First-principles data

optB88-vdW//rev-vdW-DF2 gives the reaction Ru(Me-amd)2(CO)2* → Ru(Me-amd)2(CO)* + CO* on Ru(0001) precovered with 4.4 C2H5 per nm² (1.59 nm² cell, Me-amd: N,N'-dimethylacetamidinate) (remark: the same calculation in rev-vdW-DF2 missed its lab check on clean surfaces' barriers; the layer rearranges into a higher form than its reference, and a lower one may exist; the barrier may be too high, as the path starts above the reactants' lowest state; the search may have missed a lower arrangement of the layer) a barrier height from the adsorbed reactant to the transition state of 0.52 eV. rev-vdW-DF2 predicts that the reaction Ir(CH2CHCHCH2)(Cp)* → Ir(cyclo[CCHCHCHCH])(CH2CHCHCH2)* + H* on Ir(211) (remark: this method missed its lab check) has a barrier height from the adsorbed reactant to the transition state of 0.31 eV and a transition-state energy relative to the gas-phase reactant of -4.16 eV. optB88-vdW//rev-vdW-DF2 gives the reaction SiHCl3* → SiHCl2* + Cl* on Si-terminated Mo3Si(110) precovered with 8.9 Cl per nm² (1.35 nm² cell) (remark: the same calculation in rev-vdW-DF2 missed its lab check on clean surfaces' barriers; the saddle has no imaginary mode on a rigid slab; the surface itself rearranges; the layer rearranges into a higher form than its reference, and a lower one may exist; DFT didn't follow the whole path; the saddle is mainly another motion than the bond's breaking) a barrier height from the adsorbed reactant to the transition state of 3.42 eV and a transition-state energy relative to the gas-phase reactant of 3.04 eV. r2SCAN+rVV10//rev-vdW-DF2 predicts that breakdown of CCHCHCHCCHCHC* into CHCHCHC* and CCHCHC* on an Rh(111) surface carrying a preadsorbed O layer of 6.0 atoms per nm² (slab area 1.01 × 10⁻¹⁴ cm² per cell) (remark: the same calculation in rev-vdW-DF2 missed its lab check on clean surfaces' barriers; the layer rearranges into a higher form than its reference, and a lower one may exist; the slab's lower magnetic state isn't used) has a barrier height from the adsorbed reactant to the transition state of 1.21 eV. RPBE//rev-vdW-DF2 gives the reaction AlH3(N(CH3)3)* → AlH3* + N(CH3)3* on Al/Cu-terminated η2-CuAl(001) (axes b < c < a) (remark: the saddle has no imaginary mode on a rigid slab) a barrier height from the adsorbed reactant to the transition state of 1.31 eV and a transition-state energy relative to the gas-phase reactant of 0.01 eV. optB88-vdW//rev-vdW-DF2 predicts that the reaction Hf(CH3O)(MeCp)2(NH)* → Hf(CH3O)(MeCp)2N* + H* on Hf/N-terminated HfN(100) (remark: the same calculation in rev-vdW-DF2 missed its lab check) has a barrier height from the adsorbed reactant to the transition state of 1.41 eV. rev-vdW-DF2 gives the reaction AlH(EtCp)* → AlH* + (EtCp)* on Al-terminated Ni2Al3(10-11) (remark: this method missed its lab check) a barrier height from the adsorbed reactant to the transition state of 0.36 eV. RPBE//rev-vdW-DF2 predicts that the surface reaction Si$_{3}$H$_{8}$* → SiH$_{3}$SiH$_{2}$SiH$_{2}$* + H* on silicon-terminated NiSi$_{2}$(111) precovered with 5.2 CH$_{2}$CHCH$_{2}$/nm² (slab area 1.15 × 10⁻¹⁴ cm² per cell) (remark: the surface itself rearranges; the layer has a lower arrangement that the search missed; the search may have missed a lower arrangement of the layer; the barrier may be too low, as DFT didn't follow the whole path; the reactant is unbound in this method, so this means little) has a barrier height from the adsorbed reactant to the transition state of 3.14 eV. RPBE//rev-vdW-DF2 gives the dissociation of adsorbed CH$_{3}$F into adsorbed CH$_{3}$ and F on Ni/Si-terminated NiSi(010) (b < a < c setting) (remark: a structure isn't fully relaxed; the reactant is unbound in this method, so this means little) a barrier height from the adsorbed reactant to the transition state of 0.69 eV. r2SCAN+rVV10//rev-vdW-DF2 gives the elementary step CO* → C* + O* on Ti$_{5}$Si$_{3}$(0001) (Si/Ti-terminated) (remark: the same calculation in rev-vdW-DF2 missed its lab check; run without spin, with rev-vdW-DF2's change with spin added; the program warned about an electronic state) a barrier height from the adsorbed reactant to the transition state of 0.98 eV and a transition-state energy relative to the gas-phase reactant of -1.77 eV. r2SCAN+rVV10//rev-vdW-DF2 predicts that the surface reaction Si$_{2}$H$_{6}$(ads) → 2 SiH$_{3}$(ads) on Mo(110) with 2.3 preadsorbed Cp ligands per nm² (slab area 1.75 × 10⁻¹⁴ cm² per cell) (remark: the same calculation in rev-vdW-DF2 missed its lab check on clean surfaces' barriers; an adsorbed state may be short-lived; it may split as it lands; the path may rise further; only an estimate, as no saddle converged; the top lies below the separated reactants or products) has a barrier height from the adsorbed reactant to the transition state of -0.07 eV. rev-vdW-DF2 gives the reaction Al(N(CH3)2)3I* → Al(N(CH3)2)2I* + N(CH3)2* on Al/Cu-terminated θ-CuAl2(101) (remark: this method missed its lab check) a barrier height from the adsorbed reactant to the transition state of 0.13 eV. r2SCAN+rVV10//rev-vdW-DF2 predicts that elimination of the cyclopentadienyl ligand from surface-bound Al(N(CH$_{3}$)$_{2}$)2(cyclopentadienyl), leaving Al(N(CH$_{3}$)$_{2}$)2* and cyclopentadienyl* on the Al-terminated (100) face of RuAl (remark: the same calculation in rev-vdW-DF2 missed its lab check; an adsorbate's ring lies on the surface, and has nearly left its metal) has a barrier height from the adsorbed reactant to the transition state of 0.46 eV. r2SCAN+rVV10//rev-vdW-DF2 gives decomposition of adsorbed CNH$_{2}$ to adsorbed NH$_{2}$ and adsorbed atomic carbon on the Pt(111) surface (remark: the same calculation in rev-vdW-DF2 missed its lab check) a barrier height from the adsorbed reactant to the transition state of 1.98 eV. RPBE//rev-vdW-DF2 predicts that cyclo[CH$_{2}$CH$_{2}$CH$_{2}$CHCH](ads) → cyclo[CH$_{2}$CH$_{2}$CHCHCH](ads) + H(ads) on Al-terminated ZrAl$_{3}$(110) (D0_23 structure) has a barrier height from the adsorbed reactant to the transition state of 1.24 eV and a transition-state energy relative to the gas-phase reactant of 1.05 eV. optB88-vdW//rev-vdW-DF2 predicts that CH$_{3}$CHCH$_{2}$* → CH$_{3}$CHCH* + H* on the Si/Ti-terminated C54-TiSi$_{2}$(131) surface (lattice parameters a < b < c) (remark: the same calculation in rev-vdW-DF2 missed its lab check) has a barrier height from the adsorbed reactant to the transition state of 0.90 eV and a transition-state energy relative to the gas-phase reactant of -0.37 eV. optB88-vdW//rev-vdW-DF2 gives the reaction Mo(N(CH3)2)4* → Mo(CH3NCH2)(N(CH3)2)3* + H* on Mo/Si-terminated tetragonal MoSi2(110) (remark: the same calculation in rev-vdW-DF2 missed its lab check) a barrier height from the adsorbed reactant to the transition state of 0.67 eV and a transition-state energy relative to the gas-phase reactant of -3.41 eV. rev-vdW-DF2 predicts that SiH$_{2}$I$_{2}$* → SiH$_{2}$I* + I* on tetragonal WSi$_{2}$(112), Si-terminated, 9.6 CO nm⁻² precoverage (slab area 1.24 × 10⁻¹⁴ cm² per cell) (remark: this method missed its lab check on clean surfaces' barriers; the surface itself rearranges; the layer rearranges into a lower form than its reference; an adsorbed state may be short-lived; the layer has a lower arrangement that the search missed; the barrier may be too high, as the path starts above the reactants' lowest state; counts from the reactant's rearranged layer; the top may be too high, as its layer is in a higher form than the reactant's; the search may have missed a lower arrangement of the layer; may include a further rebuilding of the surface; the layer is metastable; only an estimate, as no saddle converged) has a barrier height from the adsorbed reactant to the transition state of 1.93 eV and a reverse activation barrier from the separately adsorbed products of 3.51 eV. optB88-vdW//rev-vdW-DF2 gives the reaction Ru(cyclo[CH2CHCHCHCHCH])* → Ru* + cyclo[CH2CHCHCHCHCH]* on Ru/Si-terminated CsCl-type RuSi(110) precovered with 14.4 Si per nm² (slab area 0.97 × 10⁻¹⁴ cm² per cell) (remark: the same calculation in rev-vdW-DF2 missed its lab check on clean surfaces' barriers; only an estimate, as no saddle converged) a barrier height from the adsorbed reactant to the transition state of 2.21 eV, a reverse activation barrier from the separately adsorbed products of 2.38 eV and a transition-state destabilisation relative to the clean surface, both energies referenced to the gas (positive = less stable) of -0.59 eV. r2SCAN+rVV10//rev-vdW-DF2 predicts that the reaction Al(CH3)* → Al* + CH3* on Al/Ni-terminated NiAl(110) precovered with 5.3 Al(CH3) per nm² (slab area 0.94 × 10⁻¹⁴ cm² per cell) (remark: the same calculation in rev-vdW-DF2 missed its lab check on clean surfaces' barriers) has a barrier height from the adsorbed reactant to the transition state of 2.13 eV, a reverse activation barrier from the separately adsorbed products of 0.53 eV and a transition-state destabilisation relative to the clean surface, both energies referenced to the gas (positive = less stable) of 0.43 eV. rev-vdW-DF2 predicts that the reaction CoH(PF3)4* → Co(PF3)4* + H* on Si-terminated CoSi2(111) precovered with 2.7 N(CH3)2 per nm² (1.49 nm² cell) (remark: this method missed its lab check on clean surfaces' barriers) has a barrier height from the adsorbed reactant to the transition state of 0.14 eV, a transition-state energy relative to the gas-phase reactant of -0.67 eV and a transition-state destabilisation relative to the clean surface, both energies referenced to the gas (positive = less stable) of -1.00 eV. rev-vdW-DF2 predicts that the reaction Ta(CH3)3Cl2* → Ta(CH3)3Cl* + Cl* on Al-terminated Al3Ta(110) precovered with 17.2 H per nm² (1.4 nm² cell) (remark: this method missed its lab check on clean surfaces' barriers; the surface itself rearranges; the layer rearranges into a higher form than its reference, and a lower one may exist; the barrier may be too high, as the path starts above the reactants' lowest state; the search may have missed a lower arrangement of the layer; may include a further rebuilding of the surface) has a barrier height from the adsorbed reactant to the transition state of 0.79 eV. RPBE//rev-vdW-DF2 predicts that the reaction Rh(CH2CHCH2)(CO)2* → Rh(CH2CHCH2)(CO)* + CO* on Si-terminated MnP-type RhSi(011) (axes b < a < c) precovered with 7.6 CH3 per nm² (1.58 nm² cell) (remark: the layer rearranges into a higher form than its reference, and a lower one may exist; the barrier may be far too high, as the path may not begin at the reactant's lowest pose; the search may have missed a lower arrangement of the layer; the reactant is unbound in this method, so this means little) has a barrier height from the adsorbed reactant to the transition state of 0.72 eV. RPBE//rev-vdW-DF2 predicts that 1,5-cyclooctadiene ligand loss from CuO(cod)* on Cu(111), leaving CuO* and cod* on the surface (cod: 1,5-cyclooctadiene) (remark: the saddle has no imaginary mode on a rigid slab) has a barrier height from the adsorbed reactant to the transition state of 1.18 eV.